DFT results

Task: estimate the r2SCAN result for SnIn4Ag5 (Cm) (under biaxial strain of +2% in the (010) plane, other dimensions fixed).
Answer: average distance from each atom to its closest neighbor 2.945 Å, shortest center-to-vertex distance in the In coordination polyhedron 2.926 Å and longest In–X distance (X = first-shell neighbor) 3.899 Å

Q: What does MACE-MPA-0 (machine-learned potential) give for ZnScInO4 (R3m)?
A: The V/N is 13.1 Å³ per atom.

Q: What does PBE0@PBE give for AlBAs2 (R3m)?
A: The theoretical band gap is 1.70 eV.

Q: What does SevenNet-l3i5 (machine-learned potential) give for CuBiF4 (Cmmm) (remark: doubtful: it relaxed to a cell whose proportions differ from the given one's by over 8%; without LO-TO splitting)?
A: The highest-frequency Γ mode without LO–TO splitting is 376 cm^-1.